Q: What does vdW-DF2 give for monoclinic Al2 K1 Nb1 O6 (C2/c, #15)?
A: The calculated maximum gap around the Fermi energy is 4.075 eV and the calculated energy of the lowest unoccupied state relative to the highest occupied state is 4.075 eV.